{"formula": "short-circuited Pt(001)/BaTiO3(001)/Pt(001) capacitor with a tetragonal P4mm film", "case": "17 cation planes thick, ending in TiO2, fcc Pt strained to fit the film, abrupt single-domain model, with Nb in place of all the outermost cations at its top interface, polarized toward the top interface, at the interface that the polarization points away from", "xc": "r2SCAN+rVV10", "remark": "not checked against measurements", "areal density of contacts from the film's O to the electrode's Pt [per nm²]": 12.7, "shortest length of contacts from the film's O to the electrode's Pt [Å]": 2.10, "mean length of contacts from the film's O to the electrode's Pt [Å]": 2.11, "areal density of contacts from the film's Ti to the electrode's Pt [per nm²]": 25.4, "shortest length of contacts from the film's Ti to the electrode's Pt [Å]": 2.93, "mean length of contacts from the film's Ti to the electrode's Pt [Å]": 2.94}